O-vacancy complex with 2 N in place of 2 neighboring O, near the interface between amorphous Al₂O₃ and the amorphous InGaZnO₄ beneath it, a-InGaZnO₄ side of interface 1, d = 1.5 Å; HSE06 hybrid DFT (remark: one site in one model; the defect moves or rebonds away from this site; this method missed its lab check); Fermi-contact term A_iso for N-14, atom of highest spin density, q = +4: 14.2 MHz
V_O–N complex near the a-SiO₂/a-InGaZnO₄ interface, model 2, a-InGaZnO₄ side of interface 1, d = 6.6 Å; HSE06 hybrid DFT (remark: one site in one model; this method missed its lab check); Fermi-contact term A_iso for N-14, atom of highest spin density, q = +3: 16.7 MHz